Simulation summary

a shorted capacitor of polar (Pca21) HfO2 (111) between Ru(0001) electrodes, 6 cation planes thick, hcp Ru strained to fit the film, abrupt single-domain model, polarization counted from cubic fluorite, with 1/2 H added for each outermost cation at its top interface, polarized toward the top interface by r²SCAN+rVV10 (remark: not checked against measurements; includes any change in the interface's reconstruction) → hydrogenation energy of the interface relative to the stoichiometric one, referenced to H2 at 0 K, uncorrected -0.60 eV per H added
orthorhombic (Pca2_1) ZrO2(111) ferroelectric capacitor with Ru(0001) electrodes at zero bias, 6 cation planes thick, hcp Ru strained to fit the film, abrupt single-domain model, polarization counted from cubic fluorite, with 1/2 H added for each outermost cation at its top interface, polarized toward the top interface by r²SCAN+rVV10 (remark: not checked against measurements; includes any change in the interface's reconstruction) → hydrogenation energy of the interface relative to the stoichiometric one, referenced to H2 at 0 K, uncorrected -0.59 eV per H added